First-principles data

| crystal | symmetry | system | method | remark | result |
|---|---|---|---|---|---|
| substrate-free ZrO₂ film 8 cation layers thick, cut parallel to the (112) plane of the tetragonal P42/nmc crystal | - | orientation given for a 3.6 × 3.6 × 5.2 Å bulk cell, 1×2 slab cell, adsorbate-free | r²SCAN+rVV10 | not checked against measurements; it may have no barrier to the lower form; only metastable; the k-mesh can miss a band edge | electron affinity E_ea of the termination with the higher vacuum energy, using the bulk conduction band edge 2.45 eV; bulk-referenced electron affinity (lower-vacuum-level side) 2.13 eV |
| reaction Ti(CH3CH(CH3)O)4(NH)* + H* → Ti(CH3CH(CH3)O)3(NH)* + CH3CH(CH3)OH* on N/Ti-terminated TiN(100) | - | - | rev-vdW-DF2 | the saddle is only one stage's, and another may be higher; DFT didn't follow the whole path | length of the breaking Ti-O bond in the transition state 3.67 Å; d_TS(O-H), forming bond 0.99 Å; magnitude of the TS imaginary frequency with the slab atoms held fixed 56 1/cm; net Bader charge of the adsorbate at the transition state -0.93 e; ZPE(TS) − ZPE(reactant state) 0.16 eV |
| (La, F) co-doped anatase TiO₂ (1 La_Ti + 1 F_O in 16 f.u.) | - | lowest arrangement found, stress-free, space group Pm, the ideal anatase cell's axes a ≤ b, single domain at 0 K and fixed strain | LDA | the same calculation in r2SCAN+rVV10 missed its lab check; the cell is polar, so this may be a frozen ferroelectric's response | orientationally averaged static dielectric constant 38.7; a-axis static dielectric constant 47.1; b-axis static dielectric constant 43.6; static permittivity parallel to the c axis 25.2 |
| V + La system (two neutral atoms in free space) | - | lowest-energy electronic solution found, classical scattering integral over the repulsive part of the pair potential, energy as E_CM | scalar-relativistic MP2 | not checked against measurements; less sure, as one determinant describes the pair poorly; far from CCSD(T), as second order isn't enough | momentum transfer cross-section σ_mt at a collision energy of 100 eV 4.32 Å²; momentum transfer cross-section σ_mt at a collision energy of 300 eV 2.74 Å²; momentum transfer cross-section σ_mt at a collision energy of 1000 eV 1.47 Å²; momentum transfer cross-section σ_mt at a collision energy of 3000 eV 0.774 Å² |
| gas-phase electron-impact dissociative ionization Ni(NH₂) + e⁻ → Ni⁺ + NH₂ + 2e⁻ | - | - | B2GP-PLYP-D3(BJ)//ωB97X-D3(BJ) | not checked against measurements; the double hybrid and the other functionals disagree; spin-contaminated; an electronic state is unsure | minimum energy thermochemically required for the reaction at 0 K 9.42 eV |
| alpha-alumina | R3̄c | C–N complex (CO–NO), charge -1, atom: C with 1 N at 1.85 Å and 4 Al at 1.90 to 2.08 Å, part of the defect | r2SCAN | - | ground-state q_Bader(C) -1.94 e |
| the gas-phase reaction AlMeCl2 + HF → AlMeFCl + HCl | - | - | ωB97M(2)//PBE0-D3(BJ) | - | ΔrH(298 K) -24.7 kJ mol⁻¹ |
| reaction Rh(PF3)* → Rh* + PF3* on Si-terminated MnP-type RhSi(011) (axes b < a < c) | - | - | harmonic transition-state theory on RPBE//rev-vdW-DF2 | - | log10(k_f/s⁻¹) at 200 °C -5.0; log10(k_f/s⁻¹) at 300 °C -2.0; log10(k_f/s⁻¹) at 400 °C 0.2; common logarithm of the rate constant of the back reaction in s⁻¹ per site, at 300 °C and unit coverages 4.6 |
| amorphous In-Ga-Zn oxide (In:Ga:Zn = 1:3:2) | - | O atom (bonded to 1 Ga and 2 Zn; 3.17 Å from the defect) at an O vacancy holding one H (charge -1; as H on metal; the missing O was bonded to 1 In, 1 Ga and 2 Zn; nearest metals Ga at 1.5 Å, Zn at 1.9 Å, Zn at 2.6 Å, In at 2.7 Å and Ga at 3.6 Å) | r2SCAN | not checked against measurements; a learned potential made the glass; it may ionize in a larger cell; metals trap two of the electrons, and in HSE06 such forms are almost never as stable as charge +1; without the cell's charged background, about 0.2 eV higher per unit of positive charge; with the core hole its sign may differ | initial-state chemical shift of the O 1s binding energy from its mean in the defect-free film -0.07 eV; ΔE_B(O 1s, initial state) with respect to the same site in the defect-free cell 0.07 eV |
| Si(100)-(2×1), with one F on each dimer atom | - | one impact of a neutral 15 eV Ar atom, incident along the normal, on a line that passes 1.31 Å from Si 2.5 Å below the top and 0.63 Å from Si 3.9 Å below the top, slab at 0 K, depths below the host's highest atom, negative above it | r²SCAN molecular dynamics | one trajectory, not a mean | ΔPE at 265.6 fs 6.53 eV; ΔPE at 307.6 fs 4.66 eV |
| amorphous 1:1:2 indium-gallium-zinc oxide | - | Ga atom (bonded to 4 O; 3.68 Å from the defect) at interstitial H (charge -1; as a hydroxyl; nearest metals Zn at 2.3 Å, Zn at 2.4 Å, In at 2.5 Å, Zn at 2.8 Å and Zn at 3.1 Å) | LAK on r²SCAN geometries | such values missed their lab check; a learned potential made the glass; metals trap two of the electrons, and in HSE06 such forms are almost never as stable as charge +1 | ⁷¹Ga C_Q 18.4 MHz |
| O⁻ formation from gaseous YOCl by electron-induced ion-pair dissociation, leaving YCl⁺ | - | - | B2GP-PLYP-D3(BJ)//ωB97X-D3(BJ) | not checked against measurements | minimum energy thermochemically required for the reaction at 0 K 11.73 eV |
| reaction MoCp2* → Mo(cyclo[CCHCHCHCH])(Cp)* + H* on Mo(111) | - | - | harmonic transition-state theory on optB88-vdW//rev-vdW-DF2 | the same calculation in rev-vdW-DF2 missed its lab check on barriers | log10(k_f/s⁻¹) at 200 °C 7.4; log10(k_f/s⁻¹) at 300 °C 8.5; log10(k_f/s⁻¹) at 400 °C 9.3; common logarithm of the rate constant of the back reaction in s⁻¹ per site, at 300 °C and unit coverages 5.9 |
| NH₃/Ti₅Si₃(0001), Si/Ti-terminated surface | - | periodic surface cell of 1.44 square nanometres | rev-vdW-DF2 | not checked against measurements; a forced packing, past saturation; the program warned about an electronic state | average E_ads at 6.9 adsorbates/nm², negative for exothermic adsorption -0.78 eV |
| cobalt monosilicide | P2₁3 | Al replacing Co (AlCo) | r²SCAN + defect scattering theory | not checked against measurements; only the initial slope, as a whole at.% may add far less; may not be converged with the cell's size | Δρ_0/c in the dilute limit 1660 μΩ cm per at.% |
| SiClF3 adsorbed on Si-terminated TaSi2(10-12) | - | - | rev-vdW-DF2 | - | ΔE_ZPE upon adsorption 0.02 eV; net Bader charge of the adsorbate -0.05 e; ΔΦ upon adsorption (1 adsorbate per 1.53 nm²) -0.02 eV; upper end of the adsorbate's harmonic vibrational spectrum 960 1/cm |